Simulation summary

* wurtzite ZnO in P63mc, Ir on Zn's site, charge +1, spin 1, about Cs symmetry: DD-PBE0 on HSE06 geometries sum of Ir atomic spin populations 1.41 electrons, sum of O atomic spin populations 0.53 electrons, sum of Zn atomic spin populations 0.06 electrons